{"formula": "amorphous In-Ga oxide (In:Ga = 3:1)", "case": "O atom (bonded to 3 In and 1 Ga at 1.98 to 2.37 Å), defect-free, quenched sample 6", "xc": "r2SCAN", "remark": "such values missed their lab check; a learned potential made the glass; the sign means little, as η is near 1", "quadrupole coupling C_Q of ¹⁷O [MHz]": -2.35, "field-gradient asymmetry η": 0.99}
{"formula": "gas-phase dissociation Y(OH)(OEt)2⁺ → Y(OEt)2⁺ + OH", "xc": "ωB97M-V//ωB97X-D3(BJ)", "remark": "not checked against measurements", "dissociation energy at 0 K [eV]": 2.06}